Simulation summary

With PET-MAD-S 1.6 (machine-learned potential), we obtain for PbCd2SnS4 in Pmmm, #47 (remark: without LO-TO splitting) a top zone-centre optical mode of 246 cm-1.
With PBEsol, we obtain for SrPd2Si2 in P4/nmm a mean atomic volume of 18 Å3/atom.
Calculations on Mg6PbO8 in Fm-3m with PBEsol yield a Hill-averaged Poisson ratio of 0.224, a longitudinal sound velocity vl (polycrystalline) of 6.953 km/s, a speed of sound (shear waves, polycrystal) of 4.145 km/s and a Debye temperature from elastic constants of 620.5 K.
Calculations on Ba2Sr2Zn in I4/mmm, #139 with AM05 yield a mean atomic volume of 41 Å3/atom.
With r2SCAN+rVV10, we obtain for Y3As2 in R-3m, #166 a mean atomic volume of 28 Å3/atom.
With PBEsol, we obtain for Li8SnGeO8 in Amm2, #38 (under +3% shear between [010] and [001]) a calculated direct band gap of 3.202 eV.
Calculations on W2TiS2Se4 in P3m1, #156 (-1.2% uniaxial deformation along [11-20]) with r2SCAN+D3(BJ) yield a mean density of states in a window of roughly ±0.2 eV centred on EF of 0.254 states/eV per atom, an energy difference ΔE with respect to the unstrained lattice of 1.693 meV/atom and a uniaxial stress (+ tensile, − compressive) of -2.156 GPa.
Calculations on Fe6MnGe in P4/mmm with PET-OMat-S (machine-learned potential) yield a Hill-averaged shear modulus GH of 67.85 GPa, a modulus of elasticity (Hill average) of 179.4 GPa, an elastic stiffness coefficient c11 of 293.5 GPa, an elastic stiffness coefficient c12 of 66.90 GPa, an elastic stiffness coefficient c13 of 149.2 GPa and an elastic stiffness coefficient c33 of 195.6 GPa.